Task: estimate the HSE06-D3(BJ)//r2SCAN+rVV10 result for the etch step (*Ge)GeHCl2 + HF(g) → *GeH + GeHCl2F(g) (HF breaking the last Ge-Ge back bond) on Ge(111), with one H on each top Ge atom (1.25 nm² cell) (remark: its k-points omit Γ, so the gap may be too wide).
Answer: lowest unoccupied eigenvalue of the reacted slab, referenced to the vacuum level, with no gas-phase products present -3.06 eV

Q: What does HSE06-D3(BJ)//r2SCAN+rVV10 give for the etch step (*Si)GeCl3 + HCl(g) → *SiH + GeCl4(g) (HCl breaking the last Ge-Si back bond) on Si(111), with one H on each top Si atom (1.15 nm² cell) (remark: its k-points omit Γ, so the gap may be too wide)?
A: The lowest unoccupied eigenvalue of the reacted slab, referenced to the vacuum level, with no gas-phase products present is -3.42 eV.

Q: What does HSE06-D3(BJ)//r2SCAN+rVV10 give for the etch step (*O)Si(CH3)3 + HCl(g) → *OH + SiCl(CH3)3(g) (HCl breaking the last Si-O back bond) on α-cristobalite SiO2(101) with 4.9 single silanols per nm² (1.63 nm² cell)?
A: The lowest unoccupied eigenvalue of the reacted slab, referenced to the vacuum level, with no gas-phase products present is -1.44 eV.